RPBE//r²SCAN+rVV10 predicts that the reaction O-WCl5* + NH3 → O-WCl4(NH2)* + HCl (co-reactant's ligand exchange; following O-H* + WCl6 → O-WCl5* + HCl; the grafted W is bonded to one O of the surface) on (101) surface of α-cristobalite SiO$_{2}$ with 4.9 Q³ silanols per nm² (1.63 nm² cell) (remark: r2SCAN+rVV10 missed its lab check on barriers) has an activation energy, taken as the largest minimum-to-saddle rise of 1.20 eV, a TS energy relative to isolated reactants of 0.83 eV and a reverse E$_{a}$, largest rise from a local minimum to a saddle along the reverse path of 0.75 eV.